Formula; System; Functional; Remark; Result
otherwise adsorbate-free Si(001)-(2×1); reaction Cl* + H* → HCl(g) (recombinative desorption) at neighbouring atoms of two dimers in one row (Si-Cl and Si-H), cell cross-section 2.36 nm² parallel to the surface; r2SCAN+rVV10; -; ZPE(separated products) − ZPE(initial state) -0.08 eV
4H-SiC(0001) slab whose top-layer Si atoms are each capped with a single H; etch step F2(g) → F (on the site's neighbour H) + F (on the site's own Si), with the surface's Si-H parted, which frees HF (the first reaction of F2 near the Si-C back bond of (*C)3SiH), computational cell spanning 0.98 nm² in the surface plane; r2SCAN+rVV10; on the hexagonally stacked one of this polytype's two terraces; ΔZPE of reaction, from isolated reactants to product 0.09 eV